Simulation summary

DFT (r2SCAN) run on GaAlAs2 (space group P-4m2) in which Cd replaces 3.12% of the Al atoms (3.4×10²⁰ cm⁻³), ordered alloy, periodic array of neutral dopants, at the undoped r2SCAN lattice, no spin-orbit coupling (remark: not checked against measurements) finished: number of free holes per dopant = 1